* W$_{3}$MoSe$_{4}$Te$_{4}$ in Pm: PBEsol (remark: doubtful) electron effective mass m* 0.69 m0
* SnSi$_{2}$ in C2/m, substitutional As impurity at the Sn site (next to 1 Si and 3 Sn), As doping level: 8.33%: PBEsol DOS within ~0.4 eV of E$_{F}$ 0.177 states/eV per atom
* SnGe5 in P3m1: LDA DOS within ~0.4 eV of E$_{F}$ 0.083 states/eV per atom
* Bi$_{2}$Sb$_{2}$Se$_{3}$Te$_{3}$ in Cm: WC (remark: doubtful: it includes the strain energy of another functional's geometry) formation energy -0.2 eV atom⁻¹
* TaW$_{3}$Si$_{8}$ in Fmmm, substitutional As impurity at the Si site (next to 5 Si, 1 Ta and 4 W), sublattice concentration 1/16: PBE lattice parameter along the a axis 6.510 angstrom, b-axis lattice constant 6.502 angstrom, lattice constant c 15.91 angstrom, mean dopant-site bond length (CN = 10) 2.683 angstrom, relative change in volume per atom 0.801 %
* BaHgPb in C2/m, (001) surface plane, 18.3-Å-thick slab: PBEsol DOS within ~0.2 eV of E$_{F}$ 0.403 states/eV per atom
* In$_{2}$AlAs$_{3}$ in Imm2, (010) surface plane, 18.9-Å-thick slab: HSE06@PBE valence band maximum below the vacuum level 5.3 eV
* Pb3SSeTe in I4mm, No. 107: PBEsol lattice parameter along the a axis 4.364 angstrom, lattice constant c 18.53 angstrom, ρ$_{calc}$ 8.095 g/cm^3, mean nearest-neighbour distance 2.944 angstrom, shortest interatomic distance 2.863 angstrom